{"compound": "PbGe₂Si₅", "space_group": "I4̄2m", "method": "hybrid DFT (HSE06)", "volume [Å3/atom]": 22.7}